Q: What does DFT-r2SCAN give for Ti3P-type Nb₃Si (space group P4₂/n) (at 300 K) (remark: metallic, and in good metals electrons carry most of the heat; the lattice part leaves out scattering by electrons, so may be too high)?
A: The electronic thermal conductivity at 300 K from the Wiedemann–Franz law (PBEsol) is 6.6 W/(m·K), the a-axis lattice thermal conductivity is 10 W/(m·K), the b-axis lattice thermal conductivity is 10 W/(m·K) and the lattice thermal conductivity κ_l in the c direction is 11 W/(m·K).

Task: estimate the DFT-r2SCAN result for 3R-WS₂ (space group R3m).
Answer: slope of the CB edge energy vs. temperature at T = 300 K in a fixed cell -0.20 meV/K, conduction band edge shift due to zero-point motion in a fixed cell -36 meV and CB edge energy shift ΔE_c at 300 K excluding lattice expansion -73 meV

Q: What does DFT-r2SCAN give for cubic Sc₃MgC (space group Pm-3m)?
A: The lattice vibrational free energy at 50 K is 45 meV per atom, the lattice vibrational free energy at 100 K is 44 meV per atom, the lattice vibrational free energy at 200 K is 32 meV per atom, the lattice vibrational free energy at 298 K is 11 meV per atom, the lattice vibrational free energy at 600 K is -95 meV per atom and the lattice vibrational free energy at 1000 K is -293 meV per atom.

Task: estimate the r2SCAN+U and HSE06 result for gamma-MnO₂ (space group C2/m).
Answer: highest polar longitudinal optical phonon frequency 824 cm^-1

Q: What does DFT-r2SCAN give for TlBa2SbO6 (space group Fm-3m)?
A: The calculated band gap E_g is 0.21 eV.

Q: What does DFT-r2SCAN give for pyrochlore La₂Hf₂O₇ (space group Fd-3m)?
A: The frequency of the most intense Raman mode is 301 cm^-1, the % of total integrated Raman intensity in the dominant peak is 63, the Raman scattering efficiency of the most intense mode is 260 ×10⁻⁹ per cm per sr, the spectrally integrated Raman efficiency (all bands) is 410 ×10⁻⁹ per cm per sr and the average electronic dielectric constant is 4.30.

Task: estimate the DFT-r2SCAN result for monoclinic Ca₂Ti₂O₅Se₂ (space group C2/m) (remark: without LO-TO splitting).
Answer: maximum zone-center phonon frequency (no LO-TO splitting) 930 cm^-1

Q: What does HSE06 + spin-orbit coupling give for electrons in TiNb2O7 (space group Cm)?
A: The 300 K Seebeck coefficient when doped to 1e+18 carriers per cubic centimeter is -498 μV/K, the 300 K Seebeck coefficient when doped to 1e+19 carriers per cubic centimeter is -303 μV/K, the 300 K Seebeck coefficient when doped to 1e+20 carriers per cubic centimeter is -130 μV/K and the 300 K Seebeck coefficient when doped to 1e+21 carriers per cubic centimeter is -12 μV/K.